Ta2Mo3 in R-3m, neutral Ta vacancy, 35-atom cell | DFT-r2SCAN | average DOS within approximately ±0.4 eV of the Fermi level 0.617 states/eV per atom
BaCuSn in P6_3/mmc | WC | average DOS within approximately ±0.4 eV of the Fermi level 0.718 states/eV per atom